Computed values

Task: estimate the HSE06 result for Zr2Sn in P63/mmc.
Answer: enthalpy of formation -0.6 eV atom⁻¹

Task: estimate the GGA-PBEsol result for YAl12 in Fm-3m (remark: without LO-TO splitting).
Answer: highest optical phonon frequency at Γ 466 1/cm

Q: What does LDA give for trigonal CsInMo₂O₈ in P-3m1?
A: The theoretical direct gap E_g,dir is 4.110 eV.

Q: What does GGA-PBEsol give for monoclinic Ir₃Se₂Te₄ in C2/m (remark: without LO-TO splitting)?
A: The highest optical phonon frequency at Γ is 236 1/cm.

Task: estimate the HSE06 result for LaIrBiO6 in P-31c.
Answer: total magnetic moment per atom 0.1 μB/atom

Q: What does LDA give for monoclinic Cu₂Te in C2/m?
A: The volume is 18 A^3/atom.

Task: estimate the r2SCAN+D3(BJ) result for triclinic C₄H₁₂F₄O₂S₂Sn₂ in P-1 (at 4.5 GPa) (remark: without LO-TO splitting).
Answer: highest optical phonon frequency at Γ 3231 1/cm

Task: estimate the HSE06+D3 result for monoclinic Hf₂Zr₂Se₇Te in Pm (-1.5% uniaxial strain along [100]).
Answer: theoretical direct gap E_g,dir 0.516 eV, strain energy 2.037 meV atom⁻¹ and uniaxial stress (+ tensile, − compressive) -1.615 GPa

Q: What does SevenNet-l3i5 (machine-learned potential) give for tetragonal Cs₄KCuO₂Te in P4/mmm?
A: The enthalpy of formation is -1.1 eV atom⁻¹.

Q: What does GGA-PBEsol give for a two-dimensional (2D) nanosheet of HfS₂?
A: The ionization potential is 6.4 eV.

Task: estimate the GGA-PBEsol result for hexagonal ZnAl₂B₆ in P6/mmm (P6/mmm order with 42% unlike pairs).
Answer: enthalpy of formation 0.0 eV atom⁻¹

Q: What does MACE-MPA-0 (machine-learned potential) give for trigonal Ta₂Mo₃C₂N₃ in P3m1?
A: The G_H is 105.6 GPa, the Hill-averaged Young's modulus is 287.5 GPa, the elastic constant C11 is 521.3 GPa, the elastic constant C12 is 249.8 GPa, the elastic constant C13 is 233.8 GPa and the elastic constant C33 is 637.5 GPa.

Q: What does HSE06 give for triclinic Cu₂HPSe₄ in P1?
A: The theoretical VBM–CBM gap is 1.6 eV.

Task: estimate the LDA result for tetragonal Tl₄CdHgSi₂Se₈ in P-42m.
Answer: conduction-band effective mass 0.39 m_0

Task: estimate the LDA result for triclinic C₈H₆N₂O₂Te₄ in P-1 (+3% biaxial strain in the (010) plane) (remark: doubtful: the gap is so narrow that the bands may be crossed or inverted).
Answer: theoretical VBM–CBM gap 0.1 eV

Q: What does PET-MAD-S 1.6 (machine-learned potential) give for PbTa5C3Ge3 in P3m1?
A: The frequency of the lowest Γ-point optical mode (negative values denote imaginary frequencies) is -53.04 1/cm.